Computed values

At the r²SCAN level, double perovskite Ba2LiO6Re shows a magnetic moment per atom of 0.0 Bohr magnetons per atom.

At the r²SCAN level, RbFeCr2O8 in C2/m shows a magnetic moment per atom of 0.0 Bohr magnetons per atom.

According to r²SCAN, F5HfK in Pnma has a magnetic moment per atom of 0.0 Bohr magnetons per atom.

According to GGA-PBE, C15 Laves phase BaPt2 has a magnetic moment per atom of 0.0 Bohr magnetons per atom.

At the r²SCAN+rVV10 level, CrK2S2 in Ibam shows a magnetic moment per atom of 0.0 Bohr magnetons per atom.

At the r²SCAN level, LaSi2 in P42/mmc shows a magnetic moment per atom of 0.0 Bohr magnetons per atom.

At the r²SCAN level, LuSi in Cmcm shows a magnetic moment per atom of 0.0 Bohr magnetons per atom.

At the r²SCAN level, BaCaO8S2 in P321 shows a magnetic moment per atom of 0.0 Bohr magnetons per atom.

According to r²SCAN+rVV10, KRh3Te3 in Immm has a magnetic moment per atom of 0.0 Bohr magnetons per atom.

At the PBE+U level, Ba4FeO5 in Cmcm shows a magnetic moment per atom of 0.0 Bohr magnetons per atom.

According to r²SCAN, BiCdSbSr in Pnma has a magnetic moment per atom of 0.0 Bohr magnetons per atom.

At the GGA-PBE level, Ca2IN in R-3m shows a magnetic moment per atom of 0.0 Bohr magnetons per atom.